Compound, Space group, Method, Inverse screening length [Å⁻¹]
Tl2TeCl6, Fm-3m, a fit to the RPA's screening (on r²SCAN's bands), 1.23
demicheleite-(Cl) (BiSCl), Pnma, a fit to the RPA's screening (on r²SCAN's bands), 1.23
α-aluminium fluoride, -, a fit to the RPA's screening (on r²SCAN's bands), 1.52
beryllium carbonate, #152, a fit to the RPA's screening (on r²SCAN's bands), 1.50